DFT results

Within DFT (r2SCAN), Be₂Cd₃Se₂Te₃ (R3m) is found to have a reciprocal of the direction-averaged inverse hole effective mass of 0.316 mₑ.

Within PET-OMAD-S (machine-learned potential), Rh₃Ir₅ (I4̄m2) (remark: without LO-TO splitting) is found to have a highest-frequency Γ mode without LO–TO splitting of 217 cm⁻¹.